formula; space group; case; lab value; theory; remark; result
LuFe4Ga2; P42/mnm; -; -; PBE; -; "a 7.075 Å; c 4.045 Å"
Cd4SnSeTe4; R3m; -; -; PBEsol; -; mean atomic volume 26.8 Å^3/atom
rock-salt PbSe; Fm-3m; -; band gap 0.26 eV (NaCl type, at L); GW (G0W0@PBE); -; theoretical bandgap energy 0.44 eV
cubic perovskite BaMoO3; Pm-3m; -; -; PBEsol; -; mean atomic volume 12.9 Å^3/atom
Zn3GeO4; Cm; at p = 2 GPa; -; PBEsol; -; "unit-cell edge length b 5.394 Å; c 6.834 Å; mass density 5.554 g/cc; volumetric strain -2.281 %"
tetragonal SrHfO3; I4/mcm; biaxially strained by -1.5% in the (001) plane; -; PBEsol; -; mean atomic volume 13.2 Å^3/atom
Ni3Zn3GaSb; Amm2; -; -; PBE; -; DOS within ~0.2 eV of E_F 0.412 states/eV per atom
rock-salt WC; -; -; "WC (hexagonal, P-6m2): shear modulus 282 GPa; WC (phase not stated): Young's modulus 697 GPa (ceramic, hot-pressed, W2C second phase present, pulse-echo ultrasound)"; PBEsol; -; "DOS within ~0.2 eV of E_F 0.522 states/eV per atom; modulus of rigidity (Hill average) 178.8 GPa; VRH Young's modulus 465.6 GPa; elastic constant C11 811.1 GPa; elastic constant C12 182.4 GPa; elastic constant C44 120.2 GPa"
Hg2AsCl; R3m; -; -; PBE+D3(BJ); without LO-TO splitting; ω_max(Γ) 187 1/cm
ErHf2Zr; Pmm2; -; -; PET-OMat-S (machine-learned potential); -; mean atomic volume 24.2 Å^3/atom
alpha-PbO2-type SnO2; -; -; SnO2 (rutile, P42/mnm): formation enthalpy -138.8 kcal/mol; LDA; doubtful: it includes the strain energy of another functional's geometry; formation energy from the elements -1.94 eV/atom
Na2Al2SiGe; P4mm; -; -; LDA; -; DOS within ~0.2 eV of E_F 0.165 states/eV per atom